{"formula": "5-layer stack of H-MoTe2 in AbA BcB AbA BcB CaC stacking", "case": "sites labeled bottom to top, uppercase for anions and lowercase for cations", "xc": "r2SCAN+rVV10", "remark": "not checked against measurements", "mean electrostatic potential at layer 2's atoms minus layer 1's (from the bottom) [mV]": -42.1, "electron transfer upward from layer 1 to layer 2 [×10¹² cm⁻²]": 1.44, "mean electrostatic potential at layer 3's atoms minus layer 2's (from the bottom) [mV]": 48.3, "electron transfer upward from layer 2 to layer 3 [×10¹² cm⁻²]": -1.59, "mean electrostatic potential at layer 4's atoms minus layer 3's (from the bottom) [mV]": -51.6, "electron transfer upward from layer 3 to layer 4 [×10¹² cm⁻²]": 1.60}
{"formula": "a 6-layer stack of BN in Ab Ca Bc Ca Ab Bc stacking", "case": "sites lettered from the bottom, anions in capitals", "xc": "HSE06 on r2SCAN+rVV10 geometries", "remark": "not checked against measurements", "mean electrostatic potential at layer 2's atoms minus layer 1's (from the bottom) [mV]": -90.2, "mean electrostatic potential at layer 3's atoms minus layer 2's (from the bottom) [mV]": -113.3, "mean electrostatic potential at layer 4's atoms minus layer 3's (from the bottom) [mV]": 115.5, "mean electrostatic potential at layer 5's atoms minus layer 4's (from the bottom) [mV]": 116.2, "mean electrostatic potential at layer 6's atoms minus layer 5's (from the bottom) [mV]": 90.9}
{"formula": "MoSe₂ 5-layer with stacking sequence AbA/BcB/CaC/BcB/AbA", "case": "sites labeled bottom to top, uppercase for anions and lowercase for cations", "xc": "r2SCAN+rVV10", "remark": "not checked against measurements", "mean electrostatic potential at layer 2's atoms minus layer 1's (from the bottom) [mV]": -40.6, "electron transfer upward from layer 1 to layer 2 [×10¹² cm⁻²]": 1.42, "mean electrostatic potential at layer 3's atoms minus layer 2's (from the bottom) [mV]": -47.6, "electron transfer upward from layer 2 to layer 3 [×10¹² cm⁻²]": 1.52, "mean electrostatic potential at layer 4's atoms minus layer 3's (from the bottom) [mV]": 47.6, "electron transfer upward from layer 3 to layer 4 [×10¹² cm⁻²]": -1.52}
{"formula": "a 5-layer stack of InSe in AbbA BccB AbbA CaaC AbbA stacking", "case": "sites lettered from the bottom, anions in capitals", "xc": "rev-vdW-DF2", "remark": "not checked against measurements", "mean electrostatic potential at layer 2's atoms minus layer 1's (from the bottom) [mV]": 10.3, "mean electrostatic potential at layer 3's atoms minus layer 2's (from the bottom) [mV]": 12.4, "mean electrostatic potential at layer 4's atoms minus layer 3's (from the bottom) [mV]": 7.4, "mean electrostatic potential at layer 5's atoms minus layer 4's (from the bottom) [mV]": -32.5}
{"formula": "MoS₂ multilayer of 6 layers in the AbA BcB CaC BcB CaC AbA stacking order", "case": "sites labeled bottom to top, uppercase for anions and lowercase for cations", "xc": "rev-vdW-DF2", "remark": "not checked against measurements", "mean electrostatic potential at layer 2's atoms minus layer 1's (from the bottom) [mV]": -53.1, "mean electrostatic potential at layer 3's atoms minus layer 2's (from the bottom) [mV]": -61.5, "mean electrostatic potential at layer 4's atoms minus layer 3's (from the bottom) [mV]": 60.5, "mean electrostatic potential at layer 5's atoms minus layer 4's (from the bottom) [mV]": -62.3, "mean electrostatic potential at layer 6's atoms minus layer 5's (from the bottom) [mV]": -71.5}